Computed values

formula, space group, system, theory, DOS within ~0.4 eV of EF [states/eV per atom]
monoclinic ordered Hf₀.₈Ti₀.₂N, C2/m, "neutral vacant N site (next to 6 Hf), calculated in a cell of 30 atoms", PBEsol, 0.361
tetragonal Mg₂PtAg, P4/mmm, "neutral vacant Pt site, calculated in a cell of 32 atoms", WC, 0.327